Al$_6$N$_5$P in No. 8
functional: r²SCAN
calculated largest gap near E$_F$: 1.142 eV
calculated ε(lowest unoccupied) − ε(highest occupied): 1.142 eV

Pb$_2$ZrTiO$_6$ in No. 107
functional: PBE
calculated largest gap near E$_F$: 2.388 eV
calculated ε(lowest unoccupied) − ε(highest occupied): 2.388 eV

Zn$_3$SeTe$_2$ in No. 36
functional: PBE
calculated largest gap near E$_F$: 0.930 eV
calculated ε(lowest unoccupied) − ε(highest occupied): 0.930 eV

LiF in No. 139, mercury dopant on a lithium site, +0.5% biaxial strain in the (001) plane, 1/16 doping
functional: HSE06@PBE
calculated largest gap near E$_F$: 4.046 eV
calculated ε(lowest unoccupied) − ε(highest occupied): 1.220 eV
net spin magnetic moment per cell: 1 Bohr magnetons
largest local spin magnetic moment μ$_{spin}$: 0.364 Bohr magnetons
experiment: undoped LiF (Fm-3m): band gap = 13.6 eV (direct, at zone centre)

AlN in F-43m, Cd substituting for Al, 1 in 27
functional: HSE06
calculated largest gap near E$_F$: 3.575 eV
calculated ε(lowest unoccupied) − ε(highest occupied): 0.000 eV
net spin magnetic moment per cell: 1 Bohr magnetons
largest local spin magnetic moment μ$_{spin}$: 0.147 Bohr magnetons
experiment: undoped AlN (zinc blende, F-43m): band gap = 5.34 eV (indirect)

Li$_2$BaMgAsPO$_8$ in No. 143, mercury dopant on a lithium site (site 1 of 2), 25% Hg doping
functional: PBE
calculated largest gap near E$_F$: 1.204 eV
calculated ε(lowest unoccupied) − ε(highest occupied): 0.000 eV

GeSi$_{11}$ in No. 8
functional: LDA
calculated largest gap near E$_F$: 0.386 eV
calculated ε(lowest unoccupied) − ε(highest occupied): 0.386 eV

HfS$_2$, chlorine dopant on a sulfur site in a sheet, substituted fraction x = 1/24
functional: HSE06
calculated largest gap near E$_F$: 1.829 eV
calculated ε(lowest unoccupied) − ε(highest occupied): 0.048 eV
net spin magnetic moment per cell: 1 Bohr magnetons
largest local spin magnetic moment μ$_{spin}$: 0.059 Bohr magnetons